Calculated properties

formula, space group, case, functional, remark, result
Ru(0001) surface with a (2×2) overlayer of O in hcp hollows at 0.25 ML coverage, -, "band of the rock of CH3 bonded to O (2 modes per cell) at the reacting site after the step MeOH → OMe* + H* (MeOH dissociates at a bond to H), 1.0 nm² cell", PBEsol, such values missed their lab check in r2SCAN+rVV10; the product may have lower forms, harmonic vibrational frequency (intensity-weighted average) 1105 1/cm
amorphous oxide with a metal composition of In:Ga:Zn = 3:1:1, -, "98 O atoms, defect-free, quenched sample 6", r2SCAN with semicore states, such values missed their lab check; a learned potential made the glass, mean absolute C_Q(¹⁷O) (all sites) 3.36 MHz; magnitude of the ¹⁷O quadrupole coupling constant C_Q averaged over the 43 atoms with 3 metal nearest neighbors 4.65 MHz; magnitude of the ¹⁷O quadrupole coupling constant C_Q averaged over the 55 atoms with 4 metal nearest neighbors 2.35 MHz
alpha-cristobalite SiO2 (101) surface carrying 4.9 × 10¹⁴ single silanols/cm², -, "band of the bend of OH bonded to Si (the higher in wavenumber of 2 such; one mode per cell) at the reacting site before the step Al-O-H* + Hf(NMe2)4 → Al-O-Hf(NMe2)3* + HNMe2 (earlier: AlMe3 monomer binds at O-H and loses Me as CH4, then H2O replaces the grafted group's Me with OH, releasing CH4 (twice)), 1.6 nm² cell", PBEsol, not checked against measurements, IR intensity per cell with the field normal to the surface 74 km/mol
wurtzite gallium(III) nitride, -, "Fe-In pair (Fe(Ga)–In(Ga)), charge 0, spin 5/2, about Cs symmetry, nucleus: Ga with 4 N at 1.93 to 1.96 Å, 3.22 Å from the atom with the most spin, mean of 2 alike", PBEsol on HSE06 geometries, -, ⁶⁹Ga nuclear quadrupole coupling eQV_zz/h -4.03 MHz; site spin magnetisation (Voronoi-cell integration) 0.015 electrons
"hydroxylated wurtzite ZnO(0001), with 5.6 bridging OH per nm²", -, "reaction O-GaCl2* + H2O → O-GaCl(OH)* + HCl (co-reactant's ligand exchange; following O-H* + GaCl3 → O-GaCl2* + HCl; the grafted Ga is bonded to one O and one OH of the surface), 1.08 nm² cell", r2SCAN+rVV10, the polar slab has an unscreened field; the reference surface relaxed to a lower form; the saddle covers only part of the step, lower bound on ν_imag at the transition state 210 1/cm
monoclinic hafnia, -, "C-In pair (C(O)–In(Hf)), charge 0, spin 1/2, on the O site with 3 Hf at a mean 2.08 Å, about C1 symmetry, nucleus: C with 1 O at 1.45 Å, 1 In at 2.10 Å and 1 Hf at 2.24 Å, part of the defect and with the most spin", DD-PBE0 on HSE06 geometries, -, carbon-13 contact hyperfine coupling 98.0 MHz; dipolar ¹³C hyperfine coupling constant T (A∥ = a_iso + 2T) 67.4 MHz; site spin magnetisation (Voronoi-cell integration) 0.750 electrons
Ti diffusion in fcc Cu along the Σ3 (112) symmetric tilt grain boundary with tilt axis [1-10], -, -, PBEsol, the same calculation in r2SCAN missed its lab check, "Q = E_f + E_m along [1-10] (E_f = 0 if no defect must form) 1.41 eV; Q = E_f + E_m along [11-1] (E_f = 0 if no defect must form) 1.86 eV; change in diffusion activation energy from bulk to boundary (direction of lowest activation energy) -0.57 eV; Q_gb − Q_v + E_seg (minimum over directions, E_seg < 0 for segregation) -0.76 eV"
hafnium diboride (HfB2), P6/mmm, "Al solute, rich limits set by the pure elements or spontaneous vacancies, ignoring other compounds", RPBE on r2SCAN geometries, the same calculation in r2SCAN missed its lab check; may not be converged with the cell's size; this route is in doubt, "equilibrium activation energy Q for diffusion via Hf vacancies in the Hf-rich limit, measured from its lowest-energy site 10.58 eV; equilibrium activation energy Q for diffusion via Hf vacancies in the B-rich limit, measured from its lowest-energy site 6.54 eV"
reactant complex of the gas-phase abstraction Co(EtCp)2 + H → Co(cyclo[C(CHCH3)CHCHCHCH])(EtCp) + H2, -, triplet, PBE0-D3(BJ)//ωB97X-D3(BJ), not checked against measurements, H − H(separated reactants) at 298 K -97.0 kJ/mol
reaction MoCp2Cl2* → Mo(cyclo[CCHCHCHCH])CpCl2* + H* on Mo(110) precovered with 24.0 B per nm², -, 1.75 nm² cell, RPBE//rev-vdW-DF2, "the barrier may be too high, as the path starts above the reactants' lowest state; the search may have missed a lower arrangement of the layer; it binds differently on the clean surface; further bonds break past the saddle", "TS energy shift, covered minus clean surface, gas-referenced 1.12 eV"
amorphous oxide with a metal composition of In:Ga:Zn = 2:1:3, -, "Zn atom (bonded to 4 O; 3.59 Å from the defect) at interstitial H (charge -1; as H on metal; nearest metals Ga at 1.6 Å, In at 1.9 Å, Zn at 2.7 Å, Zn at 3.0 Å and Ga at 3.2 Å)", LAK on r2SCAN geometries, such values missed their lab check; a learned potential made the glass; usually not the lowest form at this charge, zinc-67 quadrupolar coupling C_Q 16.7 MHz
4H-SiC(0001) surface with each topmost Si atom terminated by one OH group, -, "band of the Si-O stretch of O bonded to Hf and Si (mixed with the Si-O stretch of OH bonded to Si; one mode per cell) at the reacting site after the step O-H* + HfCl4 → O-HfCl3* + HCl, 1.0 nm² cell", r2SCAN+rVV10, an idealized termination; the product may have lower forms, average length of the stretching bonds 1.624 angstrom; Cartesian force constant of the bonded pair projected onto the bond axis 24.9 eV/Å²; band composition (share of the assigned motion) 52 %
metal-ferroelectric-metal stack of (001)-oriented P4mm PbZr0.5Ti0.5O3 and Ni(001) electrodes at zero bias, -, "16 cation planes thick, ending in (Zr,Ti)O2 below and PbO above, ordered alloy, fcc Ni strained to fit the film, single domain, polarized toward the top interface", r2SCAN+rVV10, not checked against measurements, out-of-plane zero-field polarization of the structure at the film center 81.9 μC/cm2; electric displacement field at the center of the film 81.1 μC/cm2; out-of-plane strain ε_33 at the film's midplane (reference: bulk at the same in-plane lattice) -0.2 %; avg. out-of-plane polar cation–anion offset (bulk) 0.42 angstrom
clean c-TaN(100) with a distorted structure, -, "Cl atom (bonded to Ta of the surface; one of 2 alike) of reacted GeCl4 (split into Cl2Ge (on Ta) and 2 × Cl (on Ta)), coverage 0.65 per nm²", RPBE ΔSCF on r2SCAN+rVV10 geometries, "not checked against measurements; the thin slab distorts; the surface is metastable, as it has a lower form; the slab is probably too thin, so it may be 0.4 eV off; other products may be lower", "Cl 2p3/2 BE shift (after adding the work function of the surface without adsorbates, reference: Cl attached to Ge in GeCl4 vapor) -4.84 eV"
rutile TiO2 with 2 Sc for Ti and 1 O vacancy in 8 formula units, -, "lowest arrangement found, (110) film clamped to the lattice of SnO2, space group Cm, the ideal rutile cell's axes a ≤ b", LDA, not checked against measurements; for one orientation of the dopants; the film keeps a shear from its dopants' order, a-axis length 4.560 angstrom; b lattice parameter 4.619 angstrom; unit-cell dimension c 3.194 angstrom
amorphous oxide with a metal composition of In:Ga:Zn = 1:2:1, -, "Ga atom (bonded to 4 O; 3.06 Å from the defect) at interstitial H (charge -1; as a hydroxyl; nearest metals Zn at 2.5 Å, Ga at 2.5 Å, Ga at 2.6 Å, Zn at 2.9 Å and Ga at 3.1 Å)", LAK on r2SCAN geometries, "such values missed their lab check; a learned potential made the glass; it may ionize in a larger cell; metals trap two of the electrons, and in HSE06 such forms are almost never as stable as charge +1; includes a lasting rearrangement of the glass", ⁷¹Ga quadrupole coupling constant (C_Q) -8.1 MHz
CuAl2, I4/mcm, "C16 structure, in tension along [110], other stresses relaxed", PBEsol, the same calculation in r2SCAN missed its lab check; the functionals may not fail in the same way; in r2SCAN an instability sets in before the peak, ideal tensile strength σ_ideal at the first Cauchy stress maximum 13.5 GPa
Ag(111) with no preadsorbed species, -, "band of the antisymmetric Ag-N stretch of N bonded to two Ag and two C (mixed with the torsion of CH3 bonded to N; skeletal bend at N bonded to two Ag and two C; one mode per cell) at the reacting site after the step SiMe3(NMe2) → SiMe3* + NMe2*, 1.2 nm² cell", rev-vdW-DF2, not checked against measurements; the product may have lower forms, IR intensity per cell with the field normal to the surface 0.0 km/mol
amorphous In-Ga-Zn oxide (In:Ga:Zn = 3:2:1), -, "O atom (neighbours In at 2.09 Å (which has 5 O), In at 2.09 Å (5 O), Zn at 2.17 Å (5 O), In at 2.39 Å (7 O)), defect-free, quenched sample 6", r2SCAN ΔSCF, not checked against measurements; a learned potential made the glass, oxygen 1s core-level binding energy minus its mean value in the film without defects 0.13 eV
Si at the Σ5 (310)[001] symmetric tilt grain boundary in bcc Ta, -, "substituting for Ta 0.8 Å from the boundary plane, one solute atom per 1.04 nm²", r2SCAN, this method missed its lab check, E_seg relative to a substitutional site in bulk Ta (negative if bound) -1.18 eV
amorphous oxide of Ga and Zn in the atomic ratio 2:1, -, "O atom (bonded to 2 Ga and 1 Zn; 2.99 Å from the defect) at an O vacancy holding one H (charge -1; as H on metal; the missing O was bonded to 3 Ga; nearest metals Ga at 1.6 Å, Ga at 1.7 Å, Ga at 2.2 Å, Zn at 3.3 Å and Ga at 3.5 Å)", HSE06 on r2SCAN geometries, such values missed their lab check; a learned potential made the glass; metals trap two of the electrons, C_Q(¹⁷O) 4.72 MHz
TaB2, P6/mmm, "added Pt atom, having taken the site of one B, which it pushed off", r2SCAN, -, local magnetic moment on Pt 0 Bohr magnetons; V_rel 26.8 Å^3; shortest Pt-B interatomic distance 2.01 angstrom
GaSb (F-43m) with C on 3.12% of the Sb sites (5.5×10²⁰ cm⁻³), -, "periodic array of neutral dopants, at the undoped r2SCAN+rVV10 lattice, no spin-orbit coupling", LAK on r2SCAN geometries, not checked against measurements, E_c(L) − E_CBM in the undoped host 0.126 eV; energy of the Δ valley (0.81 of the way from Γ to X) above the conduction band minimum in the undoped host 0.455 eV
gaseous BCl(OH2), -, name: aquachloroboron, binary-encounter-Bethe (BEB) theory on G0W0 levels//ωB97X-D3(BJ), not checked against measurements, Maxwell-averaged electron ionisation rate coefficient ⟨σv⟩ at T_e = 2 eV 1.3e-16 m³/s; Maxwell-averaged electron ionisation rate coefficient ⟨σv⟩ at T_e = 3 eV 1.2e-15 m³/s; Maxwell-averaged electron ionisation rate coefficient ⟨σv⟩ at T_e = 5 eV 8.9e-15 m³/s; Maxwell-averaged electron ionisation rate coefficient ⟨σv⟩ at T_e = 10 eV 5e-14 m³/s